At the r2SCAN + Landauer transport level, the (111) twin boundary in C54 TiSi₂ (with a the shortest axis and c the longest) (remark: this method missed its lab check on pure metals' clean boundaries) shows a specific resistance of 1.63 fΩ m², a mean electron reflection probability of 51.0 % and a Landauer conductance per area of 0.3136 ×10¹⁵ S/m².
At the r2SCAN+rVV10//rev-vdW-DF2 level, the reaction SiH2I2* → SiHI2* + H* on Si-terminated TiSi(210) (axes b < c < a) (remark: the same calculation in rev-vdW-DF2 missed its lab check; it probably has a faster way to split) shows an activation barrier from the adsorbed reactant of 0.25 eV and an energy of the transition state relative to the gas-phase reactant of -1.78 eV.
According to LAK, oxygen vacancy in TaN(001)/a-Al₂O₃/TaN(001) stack with oxygen content raised by 4.8 atoms per nm² (5.9 Å from the electrode's outer plane at interface 1, in the amorphous Al2O3, at a site bonded to 3 Al, 8.0×10¹³ per cm²) (remark: one site in one model) has a charge state at the electrode's Fermi level of 0.00 e and a number of Bader electrons that the electrode gains from the defect of -0.01.
According to rev-vdW-DF2, a layer of adsorbed CH₃O on aluminum-terminated RuAl (100) (1.07 nm² cell) (remark: the surface itself rearranges; at best metastable in rev-vdW-DF2; a forced packing, past saturation) has a work function (13.0 per nm²) of 3.21 eV and a mean Bader charge per adsorbate (13.0 per nm²) of -0.87 e.
According to r2SCAN+rVV10, a free-standing (100) film of 5 cation layers cut from non-polar orthorhombic (Pbcn) ZrO2 (indexed on a 5.0 × 5.6 × 5.2 Å cell, bare) (remark: not checked against measurements; the Pbcn crystal isn't quite a minimum; it may have no barrier to the lower form; only metastable; the k-mesh can miss a band edge) has an electron affinity (from the bulk band edge, mean of both faces) of 2.81 eV.
According to scalar-relativistic PBE0, the isolated neutral B–Mo diatomic system (lowest electronic state found, head-on collision, by centre-of-mass energy) (remark: not checked against measurements) has a distance of closest approach (at 1 eV) of 1.425 Å, a distance of closest approach (at 3 eV) of 1.350 Å, a distance of closest approach (at 10 eV) of 1.205 Å, a distance of closest approach (at 30 eV) of 1.016 Å, a distance of closest approach (at 100 eV) of 0.790 Å and a distance of closest approach (at 300 eV) of 0.578 Å.
According to LAK + a Boltzmann-Landauer line model, a polycrystalline fcc Al interconnect line with a 1 nm nonconducting liner (trench twice as deep as wide, 295 K, diffuse walls, grain length a third of the conductor's width) (remark: not checked against measurements; some of the line model's inputs missed their lab checks) has a resistance per length (12 nm wide trench) of 780 Ω/μm.
At the PBE0-D3(BJ) level, gaseous InMe2(iPr) shows a dipole moment of 0.23 D, a HOMO energy of -6.33 eV, a computed HOMO-LUMO gap of 5.37 eV, a zero-point energy of 426.5 kJ/mol, a standard entropy at 298 K of 454 J/(mol K) and a harmonic wavenumber of the strongest infrared band of 3004 cm-1.
According to harmonic transition-state theory on r2SCAN+rVV10//rev-vdW-DF2, the reaction SiH₄* + Cl* → SiH₃* + HCl* on Si-terminated Mo₃Si(110) (remark: the same calculation in rev-vdW-DF2 missed its lab check on barriers) has a log10 of the forward rate constant in s⁻¹ (200 °C, per site at unit coverages) of -1.0, a log10 of the forward rate constant in s⁻¹ (300 °C, per site at unit coverages) of 1.6, a log10 of the forward rate constant in s⁻¹ (400 °C, per site at unit coverages) of 3.4 and a log10 of the backward rate constant in s⁻¹ (300 °C, per site at unit coverages) of 8.3.
According to transition-state theory on optB88-vdW//r2SCAN+rVV10, dicarbonyl(cyclopentadienyl)(ethyl)ruthenium adsorbed on a full inhibitor layer of aniline (bound by aniline → C6H6N* + ½ H2; 1.9 per nm²) on bare ruthenium(0001) (1.57 nm² cell, gas at 10 Pa) (remark: not checked against measurements; with estimated vibrations) has a log10 of the equilibrium fractional coverage by the intact molecule, ignoring reactions (250 °C) of -1.6.
At the harmonic transition-state theory on optB88-vdW//rev-vdW-DF2 level, the reaction MoF6* + H* → MoF5* + HF* on Si-terminated tetragonal MoSi2(112) precovered with 7.3 H per nm² (1.24 nm² cell) (remark: the same calculation in rev-vdW-DF2 missed its lab check on clean surfaces' barriers; the surface itself rearranges; the layer rearranges into a higher form than its reference, and a lower one may exist; a ligand has nearly left the adsorbed molecule; a lower path, on which other bonds change too, may exist; may be too fast, as any rise to the separated fragments isn't counted) shows a log10 of the forward rate constant in s⁻¹ (200 °C, per site at unit coverages) of -10.0, a log10 of the forward rate constant in s⁻¹ (300 °C, per site at unit coverages) of -5.8 and a log10 of the forward rate constant in s⁻¹ (400 °C, per site at unit coverages) of -2.9.
At the DFT-HSE06 level, Ti on Si's site next to a vacancy of N in β-Si3N4 in P63/m (charge -2, spin 1/2, on the N site with 3 Si at a mean 1.74 Å, about Cs symmetry, nucleus: N with 2 Si at 1.67 to 1.68 Å and 1 Ti at 2.00 Å, 2.0 Å from the atom with the most spin) shows a net p spin on the atom (in its PAW sphere) of -0.007 electrons.
According to r2SCAN + a Boltzmann size-effect model, Rh₂Si in Pnma ((001) top surface, current in that plane and perpendicular to [010], single crystal with fully diffuse surfaces) (remark: not checked against measurements; its bulk resistivity comes from a calculation that missed its lab check) has a square-wire resistivity at 295 K (5 nm wide) of 91.1 μΩ cm, a square-wire resistivity at 295 K (10 nm wide) of 75.2 μΩ cm and a square-wire resistivity at 295 K (20 nm wide) of 67.4 μΩ cm.
At the RPBE level, Cu self-diffusion along the Σ5 (310)[001] symmetrical tilt grain boundary in face-centred cubic Cu (remark: the same calculation in r2SCAN missed its lab check) shows a formation energy of the Cu vacancy of 0.57 eV and a formation energy of the Cu self-interstitial of 0.27 eV.
According to transition-state theory with Eckart tunneling on CCSD(T)//ωB97X-D3(BJ), the gas-phase reaction H2O + SiH(OSiH3)3 → H2 + Si(OH)(OSiH3)3 (second reactant: a molecular model of a hydride; surface modeled: silica) (remark: not checked against measurements) has a log10 of the rate constant in cm³ molecule⁻¹ s⁻¹ (100 °C, high-pressure limit) of -34.2, a log10 of the rate constant in cm³ molecule⁻¹ s⁻¹ (200 °C, high-pressure limit) of -29.9, a log10 of the rate constant in cm³ molecule⁻¹ s⁻¹ (300 °C, high-pressure limit) of -27.1 and a log10 of the rate constant in cm³ molecule⁻¹ s⁻¹ (400 °C, high-pressure limit) of -25.0.
At the DFT-PBEsol level, substitutional Ti on the Mo site at the 1/2⟨111⟩ edge dislocation in Mo in Im-3m (Burgers vector 1/2⟨111⟩, line along ⟨112⟩, glide plane (110), one defect per 7.7 Å of line) (remark: the same calculation in r2SCAN missed its lab check in other metals) shows a binding energy to the dislocation (positive if they attract) of 0.10 eV.
According to DFT-HSE06, the point defect Cu_Ti in anatase TiO₂ (charge +1, spin 2, about Cs symmetry, nucleus: Ti with 6 O at 1.84 to 2.28 Å, 3.32 Å from the atom with the most spin) (remark: not checked against measurements; a lower, rearranged state exists) has a quadrupole coupling eQVzz/h of ⁴⁷Ti of 39.5 MHz and a field-gradient asymmetry η of 0.53.
At the DFT-HSE06 level, monoclinic (P21/c) Hf0.5Zr0.5O2 with La on 6.25% of the cation sites, Ga on 6.25% of the cation sites and compensating vacancies on 3.12% of the O sites (stress-free, one quasi-random Hf14Zr14La2Ga2O62 cell) shows a mean static permittivity (at fixed strain) of 19.5, a lowest principal static permittivity (at fixed strain) of 16.5, a middle principal static permittivity (at fixed strain) of 20.0 and a highest principal static permittivity (at fixed strain) of 21.9.
At the DFT-HSE06 level, the point defect Inᵢ in hexagonal La₂O₃ (in the lowest form on its migration path) (remark: a rival form or path lies close; not checked against measurements) shows a lowest principal value of the elastic dipole (positive if it expands the crystal) (charge +1, Fermi level at the valence band top) of 14.6 eV, a middle principal value of the elastic dipole (positive if it expands the crystal) (charge +1, Fermi level at the valence band top) of 18.0 eV and a highest principal value of the elastic dipole (positive if it expands the crystal) (charge +1, Fermi level at the valence band top) of 23.2 eV.
At the rev-vdW-DF2 level, the dissociation of adsorbed AlCl₂ into adsorbed AlCl and Cl on Rh(211) shows a Al-Cl distance in the transition state (breaking bond) of 2.64 Å, a magnitude of the transition state's imaginary frequency (rigid slab) of 26 cm-1, a net Bader charge on the adsorbate in the transition state of 0.77 e and a zero-point correction to the forward barrier of 0.00 eV.
At the HSE06-D3(BJ)//r2SCAN+rVV10 level, the reaction N-AlEt2* + N2H4 → N-AlEt(NHNH2)* + C2H6 (co-reactant's ligand exchange; following N-H* + AlEt3 → N-AlEt2* + C2H6; the grafted Al is bonded to one N and one NH2 of the surface) on AlN(10-10) with full NH₂ coverage of the surface Al sites and full H coverage of the surface N sites (one per site) (0.93 nm² cell) (remark: not checked against measurements) shows an adsorption energy before reaction (negative if bound) of -0.53 eV, a reaction energy (from the separated reactants to the separated products) of -0.89 eV, a reaction energy (from the separated reactants to the separated products, at the best site found) of -1.23 eV, a reaction energy (from the separated reactants to the adsorbed products, before desorption) of -1.07 eV and a desorption energy of the gaseous product of 0.18 eV.
According to DFT-HSE06, the In_Hf–Vac_O center in m-HfO₂ (charge +2, spin 1/2, on the O site with 3 Hf at a mean 2.08 Å, about C1 symmetry, nucleus: Hf with 7 O at 2.04 to 2.26 Å, 4.56 Å from the atom with the most spin) (remark: the isotropic part lacks core polarization) has a principal ¹⁷⁷Hf hyperfine value (smallest in size) of 0.78 MHz, a principal ¹⁷⁷Hf hyperfine value (middle in size) of 0.84 MHz and a principal ¹⁷⁷Hf hyperfine value (largest in size) of 5.32 MHz.
At the DFT-PBEsol level, cubic Laves phase Al2La in Fd-3m (remark: not checked against measurements) shows a ballistic conductance per area (across the (001) plane) of 0.482 ×10¹⁵ S/m², a ballistic conductance per area (across the (110) plane) of 0.472 ×10¹⁵ S/m², a ballistic conductance per area (across the (111) plane) of 0.482 ×10¹⁵ S/m² and a ballistic conductance per area (mean over all planes) of 0.480 ×10¹⁵ S/m².
At the DFT-r2SCAN level, Si-site-doped SiGe (F-43m) with 7.3×10²⁰ Sn atoms per cm³ (3.12% of that sublattice) (ordered alloy, periodic array of neutral dopants, at the undoped r2SCAN lattice, no spin-orbit coupling) (remark: the same calculation in HSE06 missed its lab check) shows a computed change in the band gap on doping (between the host-like band edges) of -0.033 eV.